DFT results

* protonolysis reaction Ga(C2H5)2F(g) + HF(g) → Ga(C2H5)F2(g) + C2H6(g): ωB97X-D3(BJ) Ga-C distance (reacting bond in the first reactant) 1.96 Å, Ga-C Mayer bond order (reacting bond in the first reactant) 1.03, Hirshfeld charge on the Ga in the first reactant 0.57 e, H-F distance (reacting bond in the second reactant) 0.93 Å, H-F Mayer bond order (reacting bond in the second reactant) 0.97
* reaction 7/2 [Al(N(CH3)2)3]2(g) + [NiCl2]2(g) → Ni2Al3(s) + 4 Al(N(CH3)2)2Cl(g) + 13 CH3NCH2(g) + 13/2 H2(g): r2SCAN+rVV10//rev-vdW-DF2 (remark: this method missed its lab check, putting depositions too far uphill) electronic reaction energy 19.09 eV, reaction free energy with each gas at 1 bar (200 °C) 2.23 eV, reaction free energy with each gas at 1 bar (300 °C) -0.76 eV, reaction free energy with each gas at 1 bar (400 °C) -3.75 eV
* amorphous InGaO_x (In/Ga = 2/1), O atom (bonded to 4 In at 2.06 to 2.42 Å), defect-free quenched configuration #8: LAK on r2SCAN geometries (remark: such values missed their lab check; a learned potential made the glass; the sign means little, as η is near 1) quadrupole coupling C_Q of ¹⁷O 2.07 MHz
* Ge(100)-(2×1), with one SH and one H on each dimer, and every SH on the same side of the row, N atom (in C6H18HfN3; bonded to 2 C and Hf; one of 3 alike) of the adsorbed product of the step S-H* + Hf(NMe2)4 → S-Hf(NMe2)3* + HNMe2, coverage 0.78 per nm²: PBEsol ΔSCF on r2SCAN+rVV10 geometries (remark: its lab check passed, but had no case like this; the product may have lower forms) core-level N 1s binding energy (from the vacuum level of the adsorbate-free surface, calibrated to one measured line) 403.06 eV
* amorphous LaAlO3 network, reaction Al-O + H2O → Al-OH + H-O of one molecule with one Al-O bond, Al–O scission at a site chosen as representative, 1.73 Å bond, target Al bound to 4 O, leaving-group O shared by 2 Al and 2 La at 84°, 118° and 131° to the cleaved bond: r2SCAN on r2SCAN+rVV10 geometries (remark: barely checked against measurements; a learned potential made the glass; other bonds change too; probably about 0.2 eV too low, to judge by coupled cluster on molecules; the search is unsure in glasses with a metal; includes the molecule's move from another atom, where it may react more easily; the attacked bond doesn't fully break) activation barrier (from the molecule's lowest state beside the bond) 1.47 eV
* alpha-quartz silicon dioxide (No. 154), C_Si–Zr_Si, charge -1, spin 1/2, about C1 symmetry, nucleus: O with 2 Si at 1.60 Å, 2.72 Å from the atom with the most spin: HSE06 hybrid DFT (remark: a lower, rearranged state exists) principal ¹⁷O hyperfine value (smallest in size) -5.13 MHz, principal ¹⁷O hyperfine value (middle in size) -5.29 MHz, principal ¹⁷O hyperfine value (largest in size) -12.3 MHz, core-polarization part of the isotropic ¹⁷O hyperfine coupling 1.45 MHz
* 4H-silicon carbide, C_i–C_i, lowest-energy configuration for each charge state: HSE06 hybrid DFT (remark: not checked against measurements) change in formation energy at a hydrostatic volume change of -1.5% (charge 0) 474 meV, change in formation energy at a hydrostatic volume change of +1.5% (charge 0) -460 meV, change in formation energy at -2% biaxial strain in the (001) plane (charge 0) 1609 meV, change in formation energy at +2% biaxial strain in the (001) plane (charge 0) -1518 meV, change in formation energy at -1% strain under uniaxial stress along [100] in the most favourable orientation (charge 0) 24 meV, change in formation energy at +1% strain under uniaxial stress along [100] in the most favourable orientation (charge 0) -450 meV
* beta-silicon nitride (No. 176), Rh_i, charge +2, spin 1/2, about Ci symmetry, nucleus: N with 3 Si at 1.78 to 1.80 Å and 1 Rh at 2.29 Å, 2.29 Å from the atom with the most spin, mean of 2 alike, the higher in isotropic coupling's size of 2 such: DD-PBE0 on HSE06 geometries isotropic ¹⁴N hyperfine coupling a 3.30 MHz, axial ¹⁴N hyperfine coupling b (A∥ = a + 2b) 0.52 MHz, quadrupole coupling eQVzz/h of ¹⁴N 0.66 MHz, net spin on the atom (in its Voronoi cell) 0.003 electrons
* Pt(111) (clean surface), N atom (in C5H16NSi2; bonded to H and 2 Si, and to Pt of the surface) of reacted SiMe3(NHSiMe3) (split into C5H16NSi2 (on Pt) and CH3 (on Pt)), at a coverage of 0.94/nm²: r2SCAN ΔSCF on r2SCAN+rVV10 geometries (remark: its lab check passed, but had no case like this; other products may be lower) core-level N 1s binding energy (from the Fermi level, calibrated to one measured line) 397.84 eV
* unsupported (011) nanosheet comprising 8 cationic layers of antipolar Pbca-Hf0.5Zr0.5O2, indices defined for lattice constants 10.0, 5.2, 5.1 Å, hafnium and zirconium occupying alternate planes, double-sided adsorption with 6 H2O per side in a 73 Å² cell: r2SCAN+rVV10 (remark: not checked against measurements; some molecules are loosely bound and turn easily; sensitive to the arrangement of H) mean bond length of H2O bound to 1 cation (at the face with the lower vacuum level) 2.30 Å, mean Bader charge of H2O bound to 1 cation (at the face with the lower vacuum level) 0.01 e
* rutile stannic oxide, Ir_Sn, charge +2, spin 1/2, about D2h symmetry, nucleus: Ir with 6 O at 1.87 to 1.95 Å, part of the defect and with the most spin: DD-PBE0 on HSE06 geometries (remark: transition-metal guests' couplings missed their lab check; the orbital term is left out, and may be large; the isotropic part lacks core polarization) axial ¹⁹³Ir hyperfine coupling b (A∥ = a + 2b) -19.1 MHz
* pyridine adsorbed on GaN(0001), with H on three in four of the top Ga atoms, coverage 0.95 per nm², intact: r2SCAN+rVV10 (remark: the slab has an unscreened polarization field; at best metastable, as a reacted form is lower in r2SCAN+rVV10; a bond of the surface opens) deformation energy of the surface 0.53 eV, deformation energy of the adsorbate 0.03 eV, interaction energy of the deformed adsorbate and surface -2.27 eV, nonlocal dispersion term of the adsorption energy -0.37 eV
* single Pb atom on free-standing monolayer 1H-WSe2 with a V_WSe3 vacancy complex (one W and three neighbouring Se, cut from the upper face): RPBE on r2SCAN+rVV10 geometries (remark: not checked against measurements; leaving the opening costs more) barrier to pass through the sheet from where it lands (from above) 1.18 eV, barrier to pass through the sheet from where it lands (from below) 1.19 eV, barrier to pass through the sheet from its deepest site 1.22 eV
* Ru(CO)4 adsorbed on CsCl-type RuSi(110), Ru/Si termination, I precoverage 4.1 nm⁻², lateral cell area: 0.97 nm²: RPBE//rev-vdW-DF2 (remark: the same calculation in rev-vdW-DF2 missed its lab check on clean surfaces; it may split as it lands) change in adsorption energy from the clean surface (positive if weaker) 1.77 eV
* bare cubic TaN(100), distorted, surface Ta atom (bonded to 5 N, and to O of the adsorbate; 0.5 Å below the adsorbate-free surface's top heavy atom; one of 2 alike) beside the adsorbed product of the step MoO2Cl2 → MoO2Cl* + Cl*, coverage 0.65 per nm²: RPBE ΔSCF on r2SCAN+rVV10 geometries (remark: its lab check passed, but had no case like this; the thin slab distorts; the surface is metastable, as it has a lower form; the program warned about the relaxation's electronic state; the slab is probably too thin, so it may be 0.4 eV off; the product may have lower forms) core-level Ta 4f7/2 binding-energy shift (relative to the substrate's own line) 0.20 eV
* unmodified cobalt (0001), ordered monolayer of the thiol C12H10S (R-SH → RS* + ½ H2, R = biphenyl-4-yl), 3.17 molecules per square nanometre, with 1 in the computational cell: rev-vdW-DF2 (remark: not checked against measurements) reaction energy per molecule (from the uncoated surface and the gas, negative if favourable) -2.43 eV, reaction energy per area (from the uncoated surface and the gas, negative if favourable) -7.7 eV/nm², work function of the uncoated surface 5.23 eV